Computed values

Compound & Symmetry & Case & Method & Remark & Surface energy [J/m2] \\
\hline
(10-10)-oriented Au$_3$InMg$_4$ surface & R-3m & film thickness 6.8 Å & PBEsol & doubtful: the cells may differ in a second way, such as a distortion that only some of them made, so their differences needn't come from the stated change & 0.9 \\
(001)-oriented Cu$_3$In$_2$Pd$_4$ surface & C2/m & film thickness 15.9 Å & HSE06 & doubtful: it includes the strain energy of another functional's geometry & 1.2 \\
(10-10)-oriented Ca$_6$NiSb$_2$ surface & P-62m & film thickness 7.1 Å & PBEsol & - & 0.6 \\
(010)-oriented anti-PbCl2-type Rb$_2$Te surface & - & film thickness 11.0 Å & HSE06 & - & 0.2 \\
(010)-oriented Pb$_4$S$_5$Sn surface & C2/m & film thickness 6.2 Å & LDA & doubtful: it includes the strain energy of another functional's geometry & 0.7 \\
(100)-oriented Mg$_2$RhZr surface & I4/mmm & film thickness 10.7 Å & r2SCAN+SOC & doubtful: it includes the strain energy of another functional's geometry & 1.3 \\
(110)-oriented CoNiSi surface & Pnma & film thickness 8.8 Å & PET-OMat-S (machine-learned potential) & - & 2.3 \\
(11-20)-oriented As$_2$In$_5$Sb$_3$ surface & R-3m & film thickness 8.2 Å & HSE06 & doubtful: it includes the strain energy of another functional's geometry & 0.3 \\